Co-Ni-Pt compound Co6NiPt (#123), 1 + 1 superlattice by PBEsol => formation energy 0.02 eV/atom
hafnium bismuth antimonide (HfBiSb) (#129), 1 + 1 superlattice by HSE06 => formation energy -0.25 eV/atom
tantalum manganese iron phosphide (Ta8MnFeP2) (#89), 1 + 1 superlattice by optB86b-vdW (remark: doubtful: it includes the strain energy of another functional's geometry) => formation energy -0.39 eV/atom
La2Lu2SiGeO (P4/mmm), 2 + 2 superlattice by SevenNet-l3i5 (machine-learned potential) => formation energy -1.45 eV/atom
NOTi4Zn2 (#12), 2 + 2 superlattice by r2SCAN => formation energy -1.34 eV/atom
CaCdSi2O6 (P4/mmm), 1 + 1 superlattice by MACE-MPA-0 (machine-learned potential) => formation energy -2.44 eV/atom
Nb-Ni compound NbNi (#123) by SevenNet-l3i5 (machine-learned potential) (remark: doubtful: it relaxed to a cell whose proportions differ from the given one's by over 8%) => formation energy -0.11 eV/atom; vs experimental value: NbNi (phase not stated): formation enthalpy = -45.2 kJ/mol
manganese vanadium iron silicide (MnVFeSi) (#25), 2 + 2 superlattice by rMS-RPBEl (remark: doubtful: it includes the strain energy of another functional's geometry) => formation energy -0.26 eV/atom